formula	case	theory	IAO partial charge of Ta [e]	intrinsic atomic orbital charge on the 8-hydroxyquinolinate ligand [e]	mean IAO partial charge on the OH ligands [e]	O(oxo) IAO charge [e]	partial charge on the most positive H atom from intrinsic atomic orbital analysis [e]
[TaO(C<sub>9</sub>H<sub>6</sub>NO)(OH)<sub>3</sub>]- in aqueous media	distorted octahedral, singlet, ligand bound by 1 phenolic O and 1 ring N; ligand, in any protonation state: 8-hydroxyquinolinate	ωB97M-V/SMD//B3LYP-D4 with no outer waters	1.85	-0.47	-0.51	-0.87	0.392